When Cs2Li2PuTe4 (space group C2/m, #12) is calculated with r2SCAN+rVV10, the electron mass (at 6° from a) is 3.1 m_e, the electron mass (along b) is 12 m_e and the electron mass (at 6° from the normal to the ab plane) is 19 m_e.
We ran r2SCAN+rVV10 on Br6LaPu (space group R-3, #148) and found that its electron mass (in the ab plane) is 19 m_e and its electron mass (along c) is 16 m_e.
When Li2FeCl4 (lithium iron(II) chloride) (space group Cmmm, #65) is calculated with r2SCAN+U, the electron mass (along c) is 6.9 m_e.
When Bi15O48Ti12Y (space group P1, #1) is calculated with r²SCAN, the electron mass (along a) is 0.89 m_e and the electron mass (along b) is 0.97 m_e.
When Rb6AuH2Cl3 (space group C2/m) is calculated with r2SCAN+rVV10, the electron mass (along b) is 0.38 m_e, the electron mass (at 11° from c) is 2.1 m_e and the electron mass (at 11° from the normal to the bc plane) is 4.0 m_e.
When CaCrCuS3 (space group P2_1/m, #11) is calculated with r²SCAN, the electron mass (along b) is 1.0 m_e, the electron mass (along c) is 7.1 m_e and the electron mass (normal to the bc plane) is 12 m_e.
When LaBr3 (lanthanum bromide) (space group Cmcm, #63) is calculated with r2SCAN+rVV10, the electron mass (along b) is 1.1 m_e, the electron mass (along c) is 2.1 m_e and the electron mass (along a) is 2.5 m_e.
We ran r²SCAN on Ba4O10Ru3 (space group Cmce, #64) and found that its electron mass (along a) is 9.5 m_e, its electron mass (along b) is 11 m_e and its electron mass (along c) is 12 m_e.
When C4H8N2O2 (space group Pbca) is calculated with r2SCAN+rVV10, the electron mass (along c) is 12 m_e, the electron mass (along b) is 14 m_e and the electron mass (along a) is 17 m_e.
When CdCs3I5 (space group Pnma, #62) is calculated with r2SCAN+rVV10, the electron mass (along b) is 0.39 m_e, the electron mass (along c) is 0.61 m_e and the electron mass (along a) is 0.66 m_e.
We ran r2SCAN+rVV10 on C11H11NO2 (space group P2_1, #4) and found that its electron mass (along b) is 4.4 m_e and its electron mass (at 10° from [10−1]) is 45 m_e.
We ran r²SCAN on AsCuS4Sn (space group Imma, #74) and found that its electron mass (along a) is 0.27 m_e, its electron mass (along c) is 0.40 m_e and its electron mass (along b) is 0.49 m_e.
When CsF6MgPd (space group Imma, #74) is calculated with r²SCAN, the electron mass (along c) is 3.1 m_e and the electron mass (along a) is 7.8 m_e.
When BiMgSbSr2 (space group Cmc2_1, #36) is calculated with r2SCAN+rVV10, the electron mass (along a) is 0.14 m_e, the electron mass (along c) is 0.70 m_e and the electron mass (along b) is 0.81 m_e.
When Ba3HN3Si (space group Cmce, #64) is calculated with r²SCAN, the electron mass (along b) is 1.0 m_e, the electron mass (along a) is 2.2 m_e and the electron mass (along c) is 3.8 m_e.
We ran r2SCAN+U on CrO3Pu (space group Pnma, #62) and found that its electron mass (along c) is 3.0 m_e, its electron mass (along a) is 3.4 m_e and its electron mass (along b) is 3.4 m_e.
We ran r2SCAN+rVV10 on CH6BeCl3P (space group Pc, #7) and found that its electron mass (along a) is 0.68 m_e, its electron mass (along b) is 0.96 m_e and its electron mass (normal to the ab plane) is 1.4 m_e.
When GdO12Y7 (space group I2_12_12_1, #24) is calculated with r²SCAN, the electron mass (along a) is 0.61 m_e, the electron mass (along c) is 0.63 m_e and the electron mass (along b) is 0.65 m_e.
When FeO12P3Zr (space group Pna2_1, #33) is calculated with r2SCAN+U, the electron mass (along a) is 21 m_e.
When Np2Te6Tl3Y (space group C2/m, #12) is calculated with r2SCAN+rVV10, the electron mass (along a) is 0.41 m_e, the electron mass (along b) is 0.69 m_e and the electron mass (normal to the ab plane) is 3.2 m_e.
When Cs6F8Zn (space group R-3, #148) is calculated with r²SCAN, the electron mass (in the ab plane) is 0.50 m_e and the electron mass (along c) is 0.54 m_e.
When InO4RbSi (space group P31c, #159) is calculated with r²SCAN, the electron mass (in the ab plane) is 0.47 m_e and the electron mass (along c) is 0.54 m_e.
We ran r2SCAN+rVV10 on C14H12O8S (space group P-1) and found that its electron mass (at 8° from b) is 1.4 m_e and its electron mass (at 12° from the normal to the bc plane) is 5.3 m_e.
When Dy3Li4ScSe8 (space group R-3m, #166) is calculated with r²SCAN, the electron mass (in the ab plane) is 0.56 m_e and the electron mass (along c) is 0.86 m_e.